First-principles data

formula, case, functional, remark, result
MoS₂, "neutral Mo-on-S antisite defect in a sheet, S-rich limit, 36-atom supercell", DFT-PBEsol, doubtful: it includes the strain energy of another functional's geometry, energy of formation 8.6 eV
FeCoTe₂, "Cu incorporated on the Fe sublattice in a sheet, doped with 11.1% copper, biaxially strained in-plane by +0.75%", DFT-PBEsol, doubtful, per-atom area change ΔA/A0 0.000 %